Computed values

monoclinic BaMg2MnSe4 [P2_1/m] by PBEsol → lattice constant a 4.086 Å, lattice constant b 13.63 Å, lattice constant c 7.146 Å
tetragonal Ti4Pd [I4/mmm], substitutional W on the Ti site (W_Ti) (next to 1 Pd and 13 Ti), substituted fraction x = 1/20 by r2SCAN → lattice constant a 3.144 Å, lattice constant c 16.52 Å, mean distance from the doped site to its 14 nearest neighbours 2.966 Å, change in volume per atom -0.845 %